We ran HSE06 on a (110) slab of cubic SnCaSr (F-43m) (13.6 Å thin film) and found that its surface energy is 0.6 J m⁻².
When KLi2AcBi2 (P-3m1) is calculated with PET-OMat-S (machine-learned potential), the bulk modulus K is 20 GPa.